We ran DFT-r2SCAN on Ti4NiCu [P4/mmm, #123] and found that its bulk modulus is 141 GPa. When Ni13Al2 [P-1, #2] is calculated with DFT-r2SCAN, the bulk modulus is 203 GPa. When Ca3PtAg2 [Cmmm, #65] is calculated with DFT-r2SCAN, the bulk modulus is 49 GPa. We ran DFT-r2SCAN on Sc3RhAl3Ge2 [P-62m, #189] and found that its bulk modulus is 113 GPa. We ran DFT-r2SCAN on ZrCo6Ga6 [Immm, #71] and found that its bulk modulus is 152 GPa. When CoTa3S6 [P6322, #182] is calculated with DFT-r2SCAN, the bulk modulus is 91 GPa. We ran DFT-r2SCAN on Y2Pd2Si [C2/c, #15] and found that its bulk modulus is 108 GPa. We ran DFT-r2SCAN on AgSO3F [P21, #4] and found that its bulk modulus is 32 GPa. When CaMg2Pt [Pnma] is calculated with DFT-r2SCAN, the bulk modulus is 60 GPa. When RbYS4 [P4/nbm, #125] is calculated with DFT-r2SCAN, the bulk modulus is 45 GPa. We ran DFT-r2SCAN on Sc2TiRh3 [Cmmm, #65] and found that its bulk modulus is 159 GPa. When CaYBi [I4/mmm, #139] is calculated with r2SCAN+rVV10, the bulk modulus is 42 GPa. We ran DFT-r2SCAN on Nd4Os6O19 [I23, #197] and found that its bulk modulus is 120 GPa. We ran DFT-r2SCAN on Zr2V3Si4 [P21/c, #14] and found that its bulk modulus is 176 GPa. When scheelite-type KTcO4 [I41/a, #88] is calculated with DFT-r2SCAN, the bulk modulus is 25 GPa. We ran DFT-r2SCAN on ScRuIn5 [P4/mmm, #123] and found that its bulk modulus is 83 GPa. When BaSr2Ca2F10 [I4/mmm] is calculated with DFT-r2SCAN, the bulk modulus is 76 GPa. When La2Au3Si [Pmm2] is calculated with DFT-r2SCAN, the bulk modulus is 83 GPa. When Sc4HfNi5 [P4/mmm] is calculated with DFT-r2SCAN, the bulk modulus is 123 GPa. When LiAlCr4Te8 [F-43m, #216] is calculated with r2SCAN+rVV10, the bulk modulus is 51 GPa. We ran DFT-r2SCAN on Sm9Ga4 [I4/m, #87] and found that its bulk modulus is 51 GPa. When ScCo2CP [Cmcm] is calculated with DFT-r2SCAN, the bulk modulus is 203 GPa. We ran DFT-r2SCAN on CaAg5 [P6/mmm, #191] and found that its bulk modulus is 76 GPa. When V4CuAlC2 [P-6m2, #187] is calculated with DFT-r2SCAN, the bulk modulus is 190 GPa. We ran r2SCAN+rVV10 on Sb4Se3 [R-3m, #166] and found that its bulk modulus is 36 GPa. We ran DFT-r2SCAN on FeCo4Al3 [P4/mmm] and found that its bulk modulus is 192 GPa. When Cu4AgAu3 [I4/mmm, #139] is calculated with DFT-r2SCAN, the bulk modulus is 149 GPa. We ran DFT-r2SCAN on Sc3HfPd4 [R-3m, #166] and found that its bulk modulus is 125 GPa. When ScPdPtGa [F-43m, #216] is calculated with DFT-r2SCAN, the bulk modulus is 155 GPa. When Ba2RhAuGa [P4/nmm, #129] is calculated with DFT-r2SCAN, the bulk modulus is 30 GPa. When Ag2PSe5 [P1, #1] is calculated with r2SCAN+rVV10, the bulk modulus is 30 GPa. We ran r2SCAN+U on CaFe2Sb2(PO4)6 [R-3, #148] and found that its bulk modulus is 73 GPa.